Calculated properties

formula, space group, method, formation energy [eV per atom]
TiTaCoSi2, I-4m2, PBEsol, -0.28
NaAgSe, Cmme, N12, -0.48
GaB4N3P2, R3m, PET-MAD-S 1.6 (machine-learned potential), -0.42
HfCo2Sn, Pm-3m, PBEsol, -0.30
Na3BrI2, Imm2, MS-PBEl, -1.43
ZrNb4, C2/m, HSE06, 0.08
Hf2TiBi, Cmcm, PET-MAD-S 1.6 (machine-learned potential), -0.11
IrCo5Ag2, Amm2, r2SCAN, 0.29